At the ωB97M-V//ωB97X-D3(BJ) level, gaseous GeH2Br (name: bromogermyl radical) (remark: not checked against measurements) shows a vertical ionization energy of 8.78 eV, an adiabatic ionization potential of 7.84 eV, a vertical electron affinity (VEA) of 1.61 eV, an EA_ad of 2.43 eV and a vertical detachment energy (VDE) of the anion of 3.02 eV.

According to PW6B95-D3(BJ)//ωB97X-D3(BJ), the gas-phase oxidative addition Pt(acac)2 + SiH4 → PtH(SiH3)(acac)2 (acac: acetylacetonate) (remark: the same calculation in ωB97M-V missed its lab check on activation energies) has an enthalpy of activation at 298 K (singlet pathway, from separated reactants) of 110.8 kJ mol⁻¹.

At the B2GP-PLYP-D3(BJ)//ωB97X-D3(BJ) level, the gas-phase dissociative electron attachment e⁻ + GaF3(SMe2) → GaF2(SMe2) + F⁻ (remark: not checked against measurements) shows a thermochemical reaction threshold ΔE(0 K) of 2.20 eV.

At the transition-state theory on optB88-vdW//r2SCAN+rVV10 level, bis(cyclopentadienyl)ruthenium adsorbed on Si(100) (2×1) reconstructed surface with every dimer atom capped by one H (surface cell area 1.18 nm², p = 10 Pa) (remark: not checked against measurements) shows a log10 θeq of the intact molecule at 250 °C, neglecting reactions of -6.4.